Computed values

According to PBEsol, N at the coincidence interface between Ru(0001) and bcc Ta(110) (one solute atom per 0.76 nm², matched at 6:5 surface cells, rotated by 19.5°, Ta strained by 0.2% and -1.8%) (remark: the same calculation in r2SCAN missed its lab check; an idealized interface, with no sites tried inside the Ta; the conductor would break within itself first) has a Rice-Wang ΔW_sep per solute, solute retained on the cleaved Ta surface (< 0 embrittling) of -1.11 eV.

At the CCSD(T)//ωB97X-D3(BJ) level, gaseous NbOCl2 (name: dichlorooxoniobium) (remark: not checked against measurements; a ground state's spin is unsure) shows an EA_ad of 2.07 eV and a vertical electron detachment energy of the anion of 2.32 eV.

According to ωB97M-V/SMD//B3LYP-D4, the aqueous oxidation of the Si-Si bond of SiH2(OH)-Si(GeH3)3 (a cluster model of SiGe) by HO2⁻ (3 further explicit waters, etchant at 1 mol/L, multistep oxidation) (remark: this method missed its lab check) has a largest free energy barrier at 25 °C measured from the reactants or any preceding minimum of 28.4 kJ/mol, a per-bond log10 TST rate (rate in s⁻¹) for 1 M etchant at T = 25 °C of 7.8 and a common logarithm of the per-bond second-order rate constant k_2 in L mol⁻¹ s⁻¹ (Eyring theory, 25 °C, infinite dilution) of 9.6.

At the r2SCAN level, an O atom (bonded to 2 Ga and 1 Zn; 3.32 Å from the defect) at interstitial H (charge -1; as H on metal; nearest metals Zn at 1.8 Å, In at 1.9 Å, In at 2.8 Å, Ga at 2.8 Å and In at 3.1 Å) in reduced-density amorphous InGaZnO₄ (ρ = 5.24 g cm⁻³) (remark: such values missed their lab check; a learned potential made the glass; usually not the lowest form at this charge) shows a ¹⁷O quadrupole coupling constant (C_Q) of 5.11 MHz and a η_Q of 0.88.